Calculated properties

crystal & system & method & remark & result \\
\hline
thermal ALD of Ni2Al3 on Al-terminated Ni2Al3(10-11) from Ni(CH2CHCH2)2, then AlH(CH3)2 & doses: 10 Pa for 2 s then 100 Pa for 10 s, with 5 s purges & a mean-field microkinetic model on r2SCAN+rVV10//rev-vdW-DF2 (worse than guessing on published processes) & this model missed its lab check; growth from the precursor alone may be false; the precursor already loosens a ligand as it lands; the model has no sink for the precursor's carbon, so any that stays limits growth; the cycles deposit an excess of the co-reactant's metal, off the film's composition, with solid C favoured; the co-reactant alone keeps depositing its own metal & net Al growth per cycle (200 °C) 470 atoms/nm²; net Ni growth per cycle (200 °C) 1.6 atoms/nm²; net Al growth per cycle (300 °C) 100000 atoms/nm²; net Ni growth per cycle (300 °C) 3.4 atoms/nm²; net Al growth per cycle (400 °C) 1.8e+06 atoms/nm²; net Ni growth per cycle (400 °C) 3.4 atoms/nm² \\
thermal ALD of CuAl2 on Al/Cu-terminated θ-CuAl2(101) from Cu(hfac)2, then Al(CH3)3 & doses: 10 Pa for 2 s then 100 Pa for 10 s, with 5 s purges, hfac: hexafluoroacetylacetonate & a mean-field microkinetic model on optB88-vdW//rev-vdW-DF2 (worse than guessing on published processes) & this model missed its lab check; the precursor already loosens a ligand as it lands; the model has no sink for the precursor's carbon, so any that stays limits growth; saturation is unsure, as dense layers rebuild the surface; no growth of CuAl2, with solid C favoured; that may be false, as this functional puts deposition too far uphill; the co-reactant alone keeps depositing its own metal & net Al growth per cycle (300 °C) 0.00 atoms/nm²; net Cu growth per cycle (300 °C) 0.00 atoms/nm²; net Al growth per cycle (400 °C) 0.00 atoms/nm²; net Cu growth per cycle (400 °C) 0.00 atoms/nm² \\